{"formula": "WVS4", "sg": "C2/m", "case": "sheet, 1 layer", "xc": "PBE+D3(BJ)", "average nearest-neighbour interatomic distance [Å]": 2.362, "thickness between the outermost atoms [Å]": 3.058, "unit-cell parameter a [Å]": 3.158, "length of lattice vector b [Å]": 5.481}
{"formula": "Mg2ZnO3", "sg": "Immm", "case": "(010) surface, 6.4 Å film", "xc": "DFT-PBE", "average nearest-neighbour interatomic distance [Å]": 2.119, "distance between the top and bottom atomic planes of the slab [Å]": 4.340, "shortest nearest-neighbor distance [Å]": 2.089}
{"formula": "ordered Cd0.2Zn0.8S0.2Se0.8(100) slab", "sg": "Imm2", "case": "4.0 Å film", "xc": "DFT-PBEsol", "average nearest-neighbour interatomic distance [Å]": 2.345, "distance between the top and bottom atomic planes of the slab [Å]": 2.889, "shortest nearest-neighbor distance [Å]": 2.269}
{"formula": "AlBAs2", "sg": "R3m", "case": "(11-20) surface, 9.2 Å film", "xc": "DFT-PBEsol", "average nearest-neighbour interatomic distance [Å]": 2.150, "distance between the top and bottom atomic planes of the slab [Å]": 8.310, "shortest nearest-neighbor distance [Å]": 2.047}
{"formula": "LaTaN2F2(110) slab", "sg": "Cmc21", "case": "7.5 Å film", "xc": "DFT-PBE", "average nearest-neighbour interatomic distance [Å]": 2.003, "distance between the top and bottom atomic planes of the slab [Å]": 6.989, "shortest nearest-neighbor distance [Å]": 1.828}
{"formula": "alpha-tin(II) selenide", "sg": "Pnma", "case": "free-standing 2D crystal, 2 layers", "xc": "rev-vdW-DF2", "average nearest-neighbour interatomic distance [Å]": 2.746, "thickness between the outermost atoms [Å]": 8.742, "average interlayer spacing [Å]": 5.817}
{"formula": "Hf2SnS6", "sg": "C2/m", "case": "free-standing 2D crystal, 2 layers", "xc": "r2SCAN+D3(BJ)", "average nearest-neighbour interatomic distance [Å]": 2.521, "thickness between the outermost atoms [Å]": 8.982, "average interlayer spacing [Å]": 5.950}
{"formula": "ordered BiSbSe1.5Te1.5", "sg": "Pm", "case": "free-standing 2D crystal, 2 layers", "xc": "PBE+D3(BJ)", "average nearest-neighbour interatomic distance [Å]": 2.908, "thickness between the outermost atoms [Å]": 17.54, "average interlayer spacing [Å]": 9.890}